formula & symmetry & method & overall proportion of VBM spin polarization along one axis from HSE06 [%] & HSE06 spin splitting at the conduction band minimum [meV] & linear spin-splitting coefficient at the conduction band minimum (HSE06) [eV Å] & Rashba contribution to the spin texture at the conduction band edge (HSE06) [%] & uniaxial spin fraction at the CB edge (HSE06) [%] & overall uniaxial spin fraction at the conduction band minimum in HSE06 [%] \\
\hline
SnHgCu2TeS3 & Cm & HSE06 with spin-orbit coupling & 91 & 12 & 0.87 & 98 & 64 & 63 \\